r2SCAN+rVV10 predicts that a single Na atom adsorbed on W(110) has a minimum adatom–W distance at the TS of the lowest-barrier hop of 3.15 Å, an elevation above the unadsorbed surface's outermost atom at the activated state of the easiest hop of 2.82 Å, a Bader charge in the transition state (TS) of the easiest hop of 0.83 e and a size of the adatom's Hirshfeld spin moment at the activated state of the easiest hop of 0.00 Bohr magnetons.